Computed values

With HSE06 configuration-coordinate curves (equal parabolas), with PBE+U band edges corrected to HSE06, we obtain for the beryllium defect in AlN a capture barrier for holes of 0.0513 eV.